When Sr2MgZn6 intermetallic in P-3m1 is calculated with DFT (r2SCAN), the nearest neighbours (Zn–Zn) is 2.60 Å, the nearest neighbours (Mg–Zn) is 2.90 Å and the nearest neighbours (Sr–Zn) is 3.28 Å.
We ran DFT (r2SCAN) on AgAl intermetallic in P21/m and found that its electrons per atom (filled shells, Ag 4d) is 9.7, its band centre from the Fermi level (filled shells, Ag 4d) is -5.85 eV, its electrons per atom (filled shells, Al 3p) is 2.4 and its band centre from the Fermi level (filled shells, Al 3p) is -3.97 eV.
When CuAl2O4 in Fd-3m is calculated with DFT (r2SCAN), the mean Bader charge (Cu) is 1.21 e, the mean Bader charge (Al) is 2.58 e and the mean Bader charge (O) is -1.60 e.
When ordered RhIn0.5Al0.5 in P4/mmm is calculated with DFT (r2SCAN), the elastic constant (C11) is 321 GPa, the elastic constant (C12) is 94.0 GPa, the elastic constant (C13) is 158 GPa, the elastic constant (C33) is 242 GPa, the elastic constant (C44) is 98.7 GPa and the elastic constant (C66) is 83.4 GPa.
When Na2Cu2(P2O7)F2 in C2/c is calculated with DFT (r2SCAN), the electron mass (at 2° from c) is 12 m_e.
We ran r²SCAN+U on Li4MnPdO6 in C2 and found that its site moments (Mn) is 2.63 μB.
When CoAsO4 in I41md is calculated with r²SCAN+U shifted to the HSE06 gap, the refractive index at long wavelengths is 2.24, the electronic permittivity is 5.04, the refractive index at 589 nm is 2.32, the birefringence at long wavelengths is 0.175, the birefringence at 589 nm is 0.184 and the Abbe number is 22.
When YPtAl5 in P4/mmm is calculated with DFT (r2SCAN), the states at Fermi level with spin-orbit coupling is 0.31 per eV per atom and the cohesive energy with spin-orbit coupling is 4.55 eV/atom.
We ran DFT (r2SCAN) on Ag3Zn3Al intermetallic in P63/m and found that its electrons per atom (filled shells, Ag 4d) is 9.8, its band centre from the Fermi level (filled shells, Ag 4d) is -5.56 eV, its electrons per atom (filled shells, Zn 3d) is 10, its band centre from the Fermi level (filled shells, Zn 3d) is -7.90 eV, its electrons per atom (filled shells, Al 3p) is 3.0 and its band centre from the Fermi level (filled shells, Al 3p) is -3.56 eV.
We ran DFT (r2SCAN) on CsBe4(BO3)3 in Pnma and found that its bulk modulus is 83 GPa.
When MgAg6Al intermetallic in P-6m2 is calculated with DFT (r2SCAN), the permittivity at 633 nm (ε1) is -20 and the permittivity at 633 nm (ε2) is 7.1.
We ran DFT (r2SCAN) on Bi3W2SbO12 in P1 and found that its energy above hull is 8 meV/atom, its cohesive energy is 5.13 eV/atom, its density is 8.69 g/cm³ and its formation energy with spin-orbit coupling is -1.745 eV/atom.
When TiNb14Al intermetallic in P4/mmm is calculated with DFT (r2SCAN), the resistivity times mean free path along worst axis is 7.36 ×10⁻¹⁶ Ω m².
When ordered Mg2.5Zn0.5Au2 in P4/mmm is calculated with DFT (r2SCAN), the mean Bader charge (Mg) is 1.61 e, the mean Bader charge (Au) is -1.70 e and the mean Bader charge (Zn) is -1.25 e.
When Sr2NpO2N2 in I4/mmm is calculated with DFT (r2SCAN), the mean Bader charge (Sr) is 1.58 e, the mean Bader charge (Np) is 2.43 e, the mean Bader charge (O) is -1.35 e and the mean Bader charge (N) is -1.44 e.
When RbCu2ThCl8 (rubidium copper thorium chloride) in P-1 is calculated with r²SCAN+U+rVV10, the net moment is 0.00 μB per atom.